Calculated properties

Task: estimate the r2SCAN result for ordered In$_{0.5}$Ga$_{0.5}$Te in I222 (3 GPa).
Answer: unit cell dimension a 6.852 Å, b lattice parameter 8.065 Å, unit-cell edge length c 8.123 Å, density 6.507 g/cm^3, mean nearest-neighbour distance 2.842 Å and smallest first-neighbour distance of gallium 2.644 Å